DFT results

Compound; System; Method; Remark; Stable charge state q at EF = EV (4H-SiC) [e]; Stable charge state for EF at the 4H-SiC conduction band minimum [e]
C on Si's site with added H near the interface of nitrided SiO2 on the polar faces of 4H-SiC; d = 3.2 Å into 4H-SiC, interface 1, 4H-SiC (0001) (Si face)/nitrided SiO2; hybrid DFT (HSE06); "one site in one model; shallow levels aren't counted; the passivant doesn't stay bonded at the defect"; 1; -1